Computed values

According to DFT (PBE), PdAuSn₈ (C222, No. 21) (-0.75% (001) biaxial strain) (remark: doubtful) has a density of states within about 0.2 eV of the Fermi energy of 0.400 states/eV per atom.

According to DFT (PBEsol), W₇Mo (P-4m2, No. 115) ([110] axis strained uniaxially by +2%) (remark: doubtful) has a density of states within about 0.2 eV of the Fermi energy of 0.403 states/eV per atom.

At the DFT (r2SCAN) level, Li₄Au₂CdSn (R3m, No. 160) shows a density of states within about 0.2 eV of the Fermi energy of 0.225 states/eV per atom.

At the DFT (PBE) level, TaWN2 (P-6m2) shows a density of states within about 0.2 eV of the Fermi energy of 0.403 states/eV per atom and a mean Fermi velocity ⟨vF⟩ of 5.725 10⁵ m/s.

At the DFT (PBEsol) level, TaMo (R-3m) shows a density of states within about 0.2 eV of the Fermi energy of 0.924 states/eV per atom and a mean Fermi velocity ⟨vF⟩ of 5.789 10⁵ m/s.

At the DFT (r2SCAN) level, B2 CoFe (Pm-3m) shows a density of states within about 0.2 eV of the Fermi energy of 0.363 states/eV per atom, a mean Fermi velocity ⟨vF⟩ of 5.714 10⁵ m/s, an electron spin polarization in an energy window around EF of -23.80 % and a largest on-site spin moment of 3.045 μ_B. Experiment gives CoFe (Pm-3m) an ordered moment of 2.8 μB (for Fe, ordered alloy, approximate, neutron diffraction and magnetization).

According to DFT (PBE), Ru5CoSi2Ge (Amm2) has a density of states within about 0.2 eV of the Fermi energy of 0.787 states/eV per atom, an electron spin polarization in an energy window around EF of 16.39 % and a largest on-site spin moment of 0.935 μ_B.

According to PW91, GaP (P-6m2, No. 187) has a density of states within about 0.2 eV of the Fermi energy of 0.375 states/eV per atom, a mean Fermi velocity ⟨vF⟩ of 10.51 10⁵ m/s and an energy difference ΔE with respect to the wurtzite phase of 511.2 meV per atom.

According to DFT (PBEsol), MoReS₄ (P-6m2, No. 187) (at 6 gigapascals) has a density of states within about 0.2 eV of the Fermi energy of 0.537 states/eV per atom.

According to DFT (PBE), ScCuSi (P-62m, No. 189) has a density of states within about 0.2 eV of the Fermi energy of 0.195 states/eV per atom.

According to SCAN, VTa₂CN₂ (P3m1, No. 156) has a density of states within about 0.2 eV of the Fermi energy of 0.460 states/eV per atom.

At the DFT (r2SCAN) level, TiTaVSi₆ (P2, No. 3) (-1% (100) biaxial strain) shows a density of states within about 0.2 eV of the Fermi energy of 0.271 states/eV per atom, a strain energy of 4.155 meV per atom and an avg. in-plane stress (+ = tension) of -4.889 GPa.

At the DFT (LDA) level, ZrMoN₂ (Pmm2, No. 25) shows a density of states within about 0.2 eV of the Fermi energy of 0.114 states/eV per atom.

At the PBE+D4 level, CuSe (P6₃mc, No. 186) shows a density of states within about 0.2 eV of the Fermi energy of 0.806 states/eV per atom and a mean Fermi velocity ⟨vF⟩ of 4.455 10⁵ m/s.

According to DFT (LDA), NbMo₄ (R-3m, No. 166) has a density of states within about 0.2 eV of the Fermi energy of 0.848 states/eV per atom.

At the DFT (PBEsol) level, Ru₂Rh (P-3m1, No. 164) shows a density of states within about 0.2 eV of the Fermi energy of 0.977 states/eV per atom, a direction-averaged ωp of 7.622 eV, a Drude ħω_p (ab-plane component) of 7.962 eV, an intraband plasma energy for polarisation parallel to the c axis of 6.890 eV, a bulk resistivity × MFP, directional mean of 5.020 10⁻¹⁶ Ω m² and a ρλ figure of merit for basal-plane transport of 4.581 10⁻¹⁶ Ω m².

At the DFT (PBE) level, VWC₂ (Pmm2, No. 25) shows a density of states within about 0.2 eV of the Fermi energy of 0.748 states/eV per atom, a mean Fermi velocity ⟨vF⟩ of 2.918 10⁵ m/s, a G_VRH of 188.7 GPa, a polycrystalline Young's modulus (Hill) of 473.6 GPa, a Voigt-Reuss-Hill Poisson ratio ν_VRH of 0.255 and a polycrystalline longitudinal sound velocity of 7.293 km s⁻¹.

At the DFT (PBE) level, FeNiCdZn (Pmm2, No. 25) (biaxially strained by +2.4% in the (001) plane, cell otherwise fixed) shows a density of states within about 0.2 eV of the Fermi energy of 0.683 states/eV per atom, a mean Fermi velocity ⟨vF⟩ of 3.161 10⁵ m/s, an electron spin polarization in an energy window around EF of -53.97 %, a largest on-site spin moment of 2.751 μ_B and an avg. in-plane stress (+ = tension) of 5.295 GPa.

At the DFT (PBEsol) level, a two-dimensional (2D) nanosheet of PdTa₂S₃Se₃ shows a density of states within about 0.2 eV of the Fermi energy of 0.143 states/eV per atom.

At the LAK level, Fe4SeTe3 (P4mm) shows a density of states within about 0.2 eV of the Fermi energy of 0.596 states/eV per atom, an electron spin polarization in an energy window around EF of 0.77 % and a largest on-site spin moment of 2.801 μ_B.

At the WC level, NiInSn (F-43m, No. 216) shows a density of states within about 0.2 eV of the Fermi energy of 0.371 states/eV per atom and a mean Fermi velocity ⟨vF⟩ of 9.272 10⁵ m/s.

According to WC, CoNiGeSi (Pmm2, No. 25) (-1.2% (010) biaxial strain) has a density of states within about 0.2 eV of the Fermi energy of 0.515 states/eV per atom and a mean Fermi velocity ⟨vF⟩ of 3.160 10⁵ m/s.

At the DFT (r2SCAN) level, B1 ZnTe shows a density of states within about 0.2 eV of the Fermi energy of 0.431 states/eV per atom and a mean Fermi velocity ⟨vF⟩ of 6.223 10⁵ m/s.

At the DFT (PBE) level, AgAu₄Pd (P-6m2, No. 187) shows a density of states within about 0.2 eV of the Fermi energy of 0.341 states/eV per atom.